Simulation summary

| Compound | Symmetry | Method | λep (r2SCAN) |
|---|---|---|---|
| Tm5Pb3Ge | C2/m | linear response in r2SCAN | 0.30 |
| SnPt6Ti | Fm-3m | linear response in r2SCAN | 0.14 |
| SnBa | Cmcm | linear response in r2SCAN | 0.15 |
| cubic Laves phase Mg2La | - | linear response in r2SCAN | 0.55 |